DFT results

crystal & system & theory & remark & Ē_d − E$_{V}$ of the lowest Zr d level in the CB [eV] & E$_{min}$(Zr d, CB) − E$_{VBM}$ [eV] & upper band edge of the lowest Zr d-like conduction-band state above the valence band maximum [eV] & filling fraction of the lowest-lying Zr d state in the conduction band [%] & Zr character of the lowest Zr d-derived conduction-band level [%] \\
\hline
P6_3mc GaN with a substitutional Zr_Ga concentration of 6.1×10²⁰ cm⁻³ (1.39% of Ga sites) & periodic dopants in charge state q = 0, undoped lattice parameters from r2SCAN, w/o SOC & LAK on r²SCAN geometries & not checked against measurements & 4.17 & 4.13 & 4.21 & 0.0 & 62 \\